Computed values

initially bare α-Al2O3(1-102), after replacing 4.1 O per nm² by 2 Br each, reaction O(surface) + Br2(g) → 2 Br(surface) + 1/2 O2(g), 1.22 nm² cell
functional: r²SCAN+rVV10
remark: not checked against measurements; a rebuilt layer, which a real surface needn't reach
ΔE$_{r}$ averaged over coverage from 0 to this value: 0.43 eV

reaction MoH2(EtCp)2* → MoH2(cyclo[C(CHCH3)CHCHCHCH])(EtCp)* + H* on Mo(110) precovered with 9.1 NH per nm², periodic surface cell of 1.75 square nanometres
functional: harmonic transition-state theory on rev-vdW-DF2
remark: this method missed its lab check on clean surfaces' barriers; the layer rearranges into a higher form than its reference, and a lower one may exist; an adsorbate's ring lies on the surface, and has nearly left its metal; the layer has a lower arrangement that the search missed; may be too fast, as any rise to the separated fragments isn't counted
decadic logarithm of the forward rate coefficient in s⁻¹ at 200 °C: 8.2
decadic logarithm of the forward rate coefficient in s⁻¹ at 300 °C: 8.9
decadic logarithm of the forward rate coefficient in s⁻¹ at 400 °C: 9.4

hydroxylated ($\bar{1}$11)-oriented monoclinic HfO$_{2}$ surface with 2.3 × 10¹⁴ terminal and 2.3 × 10¹⁴ bridging OH per cm², gain peak (mostly the C-H stretch of CH3 bonded to C) in the infrared difference spectrum (after less before, reacting groups only, field normal to the surface, 20 cm-1 line width) of the step O-H* + GaEt3 → O-GaEt2* + C2H6, slab model with a cell area of 1.3 nm²
functional: r²SCAN+rVV10
remark: such values missed their lab check in r2SCAN+rVV10; the product may have lower forms
harmonic normal-mode frequency: 3040 1/cm

amorphous phase of In-Ga-Zn-O with 2:1:1 cation stoichiometry, In atom (bonded to 6 O; 3.96 Å from the defect) at interstitial H (charge +1; as a hydroxyl; nearest metals Zn at 2.5 Å, In at 2.6 Å, Zn at 2.7 Å, Ga at 2.9 Å and Zn at 2.9 Å)
functional: r2SCAN meta-GGA
remark: not checked against measurements; a learned potential made the glass; includes a lasting rearrangement of the glass; without the cell's charged background, about 0.2 eV higher per unit of positive charge; with the core hole its sign may differ
initial-state In 1s core-level binding energy shift relative to the In average in the defect-free film: -0.32 eV
initial-state In 1s core-level shift (CLS) from the same atom's binding energy in the pristine structure: -0.04 eV

aqueous oxidation of the Si-Si bond of SiH3-SiH3 (a cluster model of silicon) by H2O2 with H3O⁺, extra explicit H2O: 3, etchant: 1 M and preassociated, oxidation: single-step
functional: ωB97M-V/SMD//B3LYP-D4
remark: this method missed its lab check
G$_{TS}$ − G$_{reactants}$ (separated reactants) for making 2 Si-O bonds, breaking Si-Si and O-O and transferring 2 H, at 25 °C: 132.7 kJ mol⁻¹

amorphous Si3N4 with 4.3 NH2 and 4.3 NH per nm², etch step (*N)2SiF2 + HF(g) → (*N)SiF3 + *NH (HF breaking the Si-N back bond; once the site has reacted with 1 HF), at the Si that starts bonded to F at 1.59, F at 1.61, N at 1.73 and N at 1.75 Å, whose 1.73 Å bond breaks, 1.16 nm² cell
functional: HSE06-D3(BJ)//r²SCAN+rVV10
remark: r2SCAN+rVV10 missed its lab check on barriers; a proton is already shared or passed in the adsorbed state; its edge-sharing tetrahedra may be unusually reactive; one patch of a glass that a learned potential made; one site of one small amorphous model; the surface is metastable, as it has a lower form
activation energy from the adsorbed state: 1.57 eV

Ta(NH$_{3}$)Br$_{5}$* → TaBr$_{5}$* + NH$_{3}$* on the N-terminated ε-TaN(10$\bar{1}$1) surface
functional: harmonic transition-state theory on rev-vdW-DF2
remark: this method missed its lab check on barriers; the path may rise further; only an estimate, as no saddle converged; a reactant or product has no intact minimum; further bonds break past the saddle
decadic logarithm of the forward rate coefficient in s⁻¹ at 200 °C: 10.1
decadic logarithm of the forward rate coefficient in s⁻¹ at 300 °C: 10.6
decadic logarithm of the forward rate coefficient in s⁻¹ at 400 °C: 10.9

HfF$_{4}$ ($\bar{1}$11), ligand transfer F* + HCl → Cl* + HF, which hands Cl to a top Hf atom (originally bonded to 6 F), in-plane supercell area: 1.78 nm2
functional: r²SCAN+rVV10
remark: this method missed its lab check on barriers; a more strongly bound state lies off this path; the barrier may be largely the molecule's release from another site
effective barrier including desorption, defined as the largest rise from any state to a later state: 0.74 eV

amorphous phase of In-Ga-Zn-O with 1:4:1 cation stoichiometry, O atom (bonded to 3 Ga and 1 Zn at 1.85 to 2.24 Å), melt-quench model no. 6, without defects
functional: r²SCAN with semicore states
remark: such values missed their lab check; a learned potential made the glass
nuclear quadrupole coupling constant C_Q of ¹⁷O: -4.43 MHz

bare Si(100), with buckled dimers (p(2×2)), one impact of a neutral 25 eV Ar atom, incident at 75° from the normal, on a line that passes 0.90 Å from Si at the top and 1.96 Å from Si 0.7 Å below the top, slab at 0 K, depths below the host's highest atom, negative above it
functional: r²SCAN molecular dynamics
remark: one trajectory, not a mean
instantaneous depth of the bombarding particle 36.9 fs into the trajectory: -2.29 angstrom
instantaneous depth of the bombarding particle 42.9 fs into the trajectory: -2.17 angstrom
instantaneous depth of the bombarding particle 66.8 fs into the trajectory: -1.72 angstrom
instantaneous depth of the bombarding particle 86.7 fs into the trajectory: -1.55 angstrom
instantaneous depth of the bombarding particle 92.1 fs into the trajectory: -1.61 angstrom
instantaneous depth of the bombarding particle 125.5 fs into the trajectory: -2.41 angstrom

reaction Ir(hfac)(CO)2* + O* → Ir(hfac)(CO)* + CO2* on Ir(100), hfac: hexafluoroacetylacetonate
functional: optB88-vdW//rev-vdW-DF2
remark: this method puts whole depositions too far uphill; a bond is so stretched that an adsorbate may be little more than its pieces
energy of reaction with all species adsorbed separately: 0.17 eV

non-crystalline Ga-Zn oxide of metal composition Ga:Zn = 2:1, O atom (bonded to 2 Ga and 1 Zn at 1.86 to 1.98 Å), melt-quench model no. 7, without defects
functional: LAK on r²SCAN geometries
remark: such values missed their lab check; a learned potential made the glass
nuclear quadrupole coupling constant C_Q of ¹⁷O: 6.55 MHz

rhombohedral lanthanum aluminum oxide, calcium interstitial, in the lowest-lying minimum on its diffusion path
functional: r2SCAN meta-GGA
remark: rough, as the host's stress is far from linear; a rival form or path lies close; not checked against measurements
relaxation volume for q = +2, E$_{F}$ at the VBM: 25.2 Å³
relaxation volume (charge state +2, electron reservoir at the CBM): 23.3 Å³

non-crystalline In-Zn oxide of metal composition In:Zn = 1:2, In atom (with a share of the trapped electrons; neighbours O at 2.17, 2.20, 2.23, 2.24 and 2.24 Å; nearest metal Zn at 3.17 Å; 2.1 Å from the defect) at an O vacancy (charge 0; the missing O was bonded to 2 In and 2 Zn; nearest metals Zn at 1.7 Å, In at 2.1 Å, In at 2.1 Å, Zn at 2.7 Å and Zn at 3.3 Å)
functional: r2SCAN meta-GGA
remark: such values missed their lab check, which had only other elements; a learned potential made the glass; it may ionize in a larger cell
¹¹⁵In NQCC (C_Q): -138 MHz
EFG asymmetry parameter η: 0.62

SiHCl$_{3}$ adsorbed on a silicon-terminated Mo$_{3}$Si(110) slab precovered with 7.4 bromine atoms per nm², periodic surface cell of 1.35 square nanometres
functional: optB88-vdW//rev-vdW-DF2
remark: the same calculation in rev-vdW-DF2 missed its lab check on clean surfaces; it binds differently on the clean surface
ΔE$_{ads}$ relative to the clean surface (positive = weaker adsorption): 0.12 eV

Ru on the Si site at the tetragonal MoSi$_{2}$(110)/Si-terminated 3C-SiC(111) coincidence interface, interfacial solute density of one atom per 0.71 nm², 4:9 surface cells in coincidence at 0.1°, SiC side strained by -2% and -2.3%
functional: DFT (PBEsol)
remark: the same calculation in r2SCAN missed its lab check; an idealized interface, with no sites tried inside the SiC; includes a transfer of charge that parted faces wouldn't have
Rice-Wang embrittlement energy per solute atom, signed negative for embrittlers and positive for cohesion enhancers, solute ending up on the SiC fracture surface: 1.04 eV

Zr-for-Al substitution at the Σ5 (310)[001] STGB of θ-CuAl$_{2}$, substitutional at the most open Al site, one solute per 0.91 nm²
functional: r2SCAN meta-GGA
remark: not checked against measurements
segregation energy relative to a substitutional site in bulk CuAl$_{2}$ (negative = favorable segregation): -0.62 eV

hydroxylated m-ZrO$_{2}$($\bar{1}$11) at a bridging OH coverage of 4.5 nm⁻², surface O atom (bonded to 3 Zr, and to Si of the adsorbate; 0.9 Å below the adsorbate-free surface's top heavy atom) beside intact adsorbed SiH2I2, adsorbed at a surface density of 0.75 × 10¹⁴ per cm²
functional: r²SCAN ΔSCF on r²SCAN+rVV10 geometries
remark: its lab check passed, but had no case like this; at best metastable, as a reacted form is lower; a bond of the surface opens
O 1s binding energy (referenced to the vacuum level of the adsorbate-free surface, calibrated to one measured line): 535.12 eV
E$_{B}$(O 1s) − E$_{B}$(substrate O 1s): 0.46 eV
initial-state O 1s chemical shift referenced to the substrate signal: 0.25 eV
O 1s core-level shift from the substrate line (final-state part only): 0.21 eV

polar orthorhombic (Pca21) HfO2 with Ba on 6.25% of the cation sites and Ta on 12.5% of the cation sites, stress-free, one quasi-random Hf26Ta4Ba2O64 cell, single domain, axis 1 the long one and 3 along the polarization as counted from fluorite
functional: r2SCAN meta-GGA
remark: not checked against measurements
piezoelectric coefficient e$_{33}$: -1.57 C/m2
piezoelectric coefficient e$_{31}$: -2.82 C/m2
piezoelectric coefficient e$_{32}$: -2.17 C/m2
piezoelectric coefficient e$_{15}$: -0.47 C/m2
piezoelectric coefficient e$_{24}$: 0.45 C/m2

AlCu$_{3}$ (Pmmn), free-standing (001) nanofilm (thickness 1.34 nm), 12-layer slab, symmetric Al/Cu termination with the cut plane 0.77 Å above the nearest Cu layer beneath it, a shorter than b
functional: RPBE on rescaled r²SCAN geometries
remark: not checked against measurements
energy per atom relative to the bulk crystal at 0 K: 0.127 eV atom⁻¹
surface excess energy based on nominal area at 0 K: 1.08 J/m^2

Zn diffusing along the (20$\bar{2}$1)[1$\bar{2}$10] STGB of hcp Ru
functional: r2SCAN meta-GGA
remark: this method missed its lab check
Q along [1$\bar{2}$10] (formation + migration): 3.11 eV
Q along [10$\bar{1}$$\bar{4}$] (formation + migration): 4.52 eV
activation energy in the easiest direction minus the bulk value: -1.61 eV
activation enthalpy of s·δ·D$_{gb}$ relative to volume diffusion, lowest-energy direction: -2.36 eV

bare WC(0001), ending in W, ordered monolayer of the carboxylic acid C9H18O2 (R-COOH → RCOO* + ½ H2, R = octyl), areal density 3.9 nm⁻², 2-molecule supercell
functional: r²SCAN+rVV10 on rev-vdW-DF2 geometries
remark: not checked against measurements; a carboxylate has bent over, and binds through its carbon too
average reaction energy per adsorbate (uncoated surface and gas as reference, negative = favourable): -2.58 eV

bare (010) surface of NiSi (space group Pnma, b < a and b < c), C atom (bonded to N and 3 C) of intact adsorbed Ta(NtBu)(NEt2)3, adsorbed at a surface density of 0.44 × 10¹⁴ per cm²
functional: r²SCAN ΔSCF on r²SCAN+rVV10 geometries
remark: not checked against measurements; the thin slab distorts; the surface is metastable, as it has a lower form
initial-state part of the C 1s shift (relative to C bonded to N and 3 C in gaseous Ta(NtBu)(NEt2)3, after adding the adsorbate-free surface's work function): 1.64 eV

disilicon dinitride oxide (Si$_{2}$N$_{2}$O), Si primary knock-on atom (PKA), sinoite structure, c < b < a, PKA bonded to 3 N and 1 O, 200-atom cell, 0 K, recoil along [0.4 -1 0.14], 32° from the nearest bond direction, impact parameter 0.5 Å to the Si atom 3.0 Å ahead, single trajectory at E$_{PKA}$ = 56.3 eV
functional: PBEsol on r²SCAN geometries
remark: not checked against measurements
stored energy E$_{stored}$ of the displacement damage after structural relaxation: 4.64 eV

amorphous phase of In-Ga-Zn-O with 3:2:1 cation stoichiometry, O atom (bonded to 3 In and 1 Ga at 1.91 to 2.30 Å), melt-quench model no. 8, without defects
functional: r²SCAN with semicore states
remark: such values missed their lab check; a learned potential made the glass
nuclear quadrupole coupling constant C_Q of ¹⁷O: -1.62 MHz

perovskite (BaZrO$_{3}$)_8 cell with La occupying 1 and Na occupying 1 of the Ba positions, lowest-energy config. found, stress = 0, SG P$\bar{4}$m2, pseudocubic a ≤ b ≤ c
functional: PBEsol on r²SCAN+rVV10 geometries
remark: not checked against measurements
average Born effective charge of O along the a axis: -2.92 e
mean Born charge of oxygen in the b direction: -2.92 e
mean cc component of the Born effective charge tensor of O: -2.88 e

amorphous phase of In-Ga-Zn-O with 1:1:2 cation stoichiometry, O atom (neighbours Zn at 1.97 Å (which has 4 O), Zn at 1.97 Å (4 O), Ga at 2.00 Å (5 O), Zn at 2.08 Å (4 O); 2.56 Å from the defect) at an O vacancy (charge +2; the missing O was bonded to 4 Zn; nearest metals Zn at 1.9 Å, Zn at 2.2 Å, Zn at 2.4 Å, Zn at 2.7 Å and Zn at 2.9 Å)
functional: HSE06 ΔSCF on r²SCAN geometries
remark: not checked against measurements; a learned potential made the glass; without the cell's charged background, about 0.2 eV higher per unit of positive charge
O 1s chemical shift in binding energy, referenced to the average of all O sites in the defect-free film: 0.32 eV

(0001) face of 4H-SiC with one hydrogen atom bonded to every surface silicon atom, etch step (*C)3Si• + SF4(g) → (*C)3SiF + SF3(g) (the dangling bond taking F from SF4), lateral cell size: 0.98 nm²
functional: HSE06-D3(BJ)//r²SCAN+rVV10
remark: this method missed its lab check on barriers; on the hexagonally stacked one of this polytype's two terraces; semilocal DFT tends to lower or remove radicals' barriers
activation energy from the adsorbed state: 0.64 eV
energy of the transition state with respect to the infinitely separated reactants: 0.29 eV
reverse barrier from the adsorbed products: 3.06 eV
overall reaction barrier, taken as the greatest climb from any state to a later one on the energy profile including desorption: 0.64 eV

S on Si's site near the interface of pseudomorphic Si0.75Ge0.25 on Si(001), 2.1 Å on the Si side of interface 1, site bonded to 4 Si atoms
functional: HISS
remark: one site in one model; shallow levels aren't counted
equilibrium trap charge state with the Fermi level at E$_{v}$ of Si$_{0.75}$Ge$_{0.25}$: 2 e
q(E$_{F}$ = E$_{CBM}$), Si$_{0.75}$Ge$_{0.25}$: 0.00 e

homogeneous gas-phase protolytic reaction between RuH$_{2}$(PF$_{3}$)$_{4}$ and HCl producing RuHCl(PF$_{3}$)$_{4}$ and H$_{2}$
functional: ωB97M-V//ωB97X-D3(BJ) (ωB97X-V for some structures)
remark: this method missed its lab check on activation energies
enthalpy barrier at 298 K with respect to the free reactants on the singlet potential energy surface: 173.5 kJ mol⁻¹

silanol-terminated SiO$_{2}$ (α-cristobalite, (101) face) with 4.9 single ≡Si–OH sites per nm², C atom (bonded to 3 H and In; one of 2 alike) of intact adsorbed InMe2(OiPr), adsorbed at a surface density of 0.61 × 10¹⁴ per cm²
functional: PBEsol ΔSCF on r²SCAN+rVV10 geometries
remark: its lab check passed, but had no case like this; at best metastable, as a reacted form is lower
C 1s binding energy (referenced to the vacuum level of the adsorbate-free surface, calibrated to one measured line): 289.41 eV

beta-PbF$_{2}$ (111), reaction Pb(Me2amd)2* → Pb vacancy + Pb(Me2amd)2(g) (Me2amd = N,N'-dimethylacetamidinate) at a top Pb atom (originally bonded to 7 F), in-plane supercell area: 1.35 nm2
functional: r²SCAN+rVV10
remark: not checked against measurements; may include a rearrangement of the surface; the vacancy's form may be peculiar to r2SCAN+rVV10
energy to desorb the etch product: 1.86 eV